According to GGA-PBE, dolomite-type MgCdC2O6 [R-3] (+1.8% shear strain between [1-100] and [0001]) has a mean nearest-neighbour (NN) spacing of 1.482 Å, a minimum first-shell distance around O of 1.297 Å and a longest O–X distance (X = first-shell neighbor) of 1.299 Å.
At the PBE+D3(BJ) level, SbVSe₄ [P-6m2] (under biaxial strain of +3% in the (11-20) plane, other dimensions fixed) shows a mean nearest-neighbour (NN) spacing of 2.664 Å, a minimum first-shell distance around V of 2.547 Å and a longest V–X distance (X = first-shell neighbor) of 2.572 Å.
According to GGA-PBE, In₇P₆As [Imm2] (uniaxially strained by -1.5% along [001], zero transverse strain) has a mean nearest-neighbour (NN) spacing of 2.571 Å, a minimum first-shell distance around P of 2.562 Å and a longest P–X distance (X = first-shell neighbor) of 2.574 Å.
According to GGA-PBEsol, Ba2ZrTiO6 [I4mm] (on the lattice of Pb2ZrTiO6) has a mean nearest-neighbour (NN) spacing of 2.149 Å and an average distance from the Ba site to its 8 nearest neighbors of 2.858 Å.
At the r²SCAN level, LiLaV₂O₇ [I-4m2] (uniaxially strained by +3% along [110], zero transverse strain) shows a mean nearest-neighbour (NN) spacing of 1.915 Å, a minimum first-shell distance around La of 2.595 Å and a longest La–X distance (X = first-shell neighbor) of 2.672 Å.
According to GGA-PBE, ordered Ga₁.₅Al₀.₅O₃ [Cm] (uniaxially strained by +1.5% along [001], zero transverse strain) has a mean nearest-neighbour (NN) spacing of 1.861 Å, a minimum first-shell distance around Ga of 1.847 Å and a longest Ga–X distance (X = first-shell neighbor) of 2.137 Å.
At the r²SCAN level, HfZrTiN₃ [P3m1] (under biaxial strain of +1.6% in the (0001) plane, other dimensions fixed) shows a mean nearest-neighbour (NN) spacing of 2.239 Å, a minimum first-shell distance around N of 2.184 Å and a longest N–X distance (X = first-shell neighbor) of 2.329 Å.
At the GGA-PBEsol level, lanthanum oxyfluoride [R-3m] (at the lattice parameters of YOF) shows a mean nearest-neighbour (NN) spacing of 2.299 Å and an average distance from the La site to its 8 nearest neighbors of 2.330 Å.
At the GGA-PBEsol level, Pb2Si4CGe5 [P3m1] (on the lattice of Sn2Si4CGe5) shows a mean nearest-neighbour (NN) spacing of 2.359 Å and a mean first-shell distance ⟨R⟩ for the Pb site of 2.548 Å.
At the GGA-PBE level, PbGaSnH [P3m1] (remark: doubtful) shows a mean nearest-neighbour (NN) spacing of 2.195 Å.
At the GGA-PBE level, Zn2InAl3O8 [Cm] (-4.5% biaxial strain in the (100) plane, other dimensions held) shows a mean nearest-neighbour (NN) spacing of 1.875 Å, a minimum first-shell distance around Al of 1.746 Å and a longest Al–X distance (X = first-shell neighbor) of 1.977 Å.
According to GGA-PBEsol, ordered PdGe₀.₅Si₀.₅ [P2₁/m] (at the lattice parameters of Ni₂GeSi) has a mean nearest-neighbour (NN) spacing of 2.344 Å and an average distance from the Pd site to its 10 nearest neighbors of 2.509 Å.
At the GGA-PBE level, a sheet of HfS2 (on the lattice of TaS2) shows a mean nearest-neighbour (NN) spacing of 2.503 Å, a vertical distance between the top and bottom atoms of 3.134 Å and an average distance from the Hf site to its 6 nearest neighbors of 2.503 Å.
At the r²SCAN level, strontium hafnate [P4/mbm] (uniaxially strained by +1.5% along [110], zero transverse strain) shows a mean nearest-neighbour (NN) spacing of 2.190 Å, a minimum first-shell distance around Sr of 2.654 Å and a longest Sr–X distance (X = first-shell neighbor) of 2.891 Å.
At the GGA-PBEsol level, WMo₂Si₆ [C222] (uniaxially strained by +1.6% along [010], zero transverse strain) shows a mean nearest-neighbour (NN) spacing of 2.562 Å, a minimum first-shell distance around Mo of 2.570 Å and a longest Mo–X distance (X = first-shell neighbor) of 2.678 Å.
According to GGA-PBE, Ca2SiCO6 [R32] (+2.4% biaxial strain in the (0001) plane, other dimensions held) has a mean nearest-neighbour (NN) spacing of 1.634 Å, a minimum first-shell distance around C of 1.310 Å and a longest C–X distance (X = first-shell neighbor) of 1.310 Å.